Computed values

According to r2SCAN meta-GGA, an erbium substitutional on tungsten in tetragonal WO3 (P4/ncc) (x_Er = 25%) has a total spin moment per cell of 6 μB and a largest on-site spin moment of 3.258 μB. According to N12, Cr substituting for Si in reidite (ZrSiO4) (I41/a) (1 in 8) has a total spin moment per cell of 1.999 μB and a largest on-site spin moment of 1.698 μB.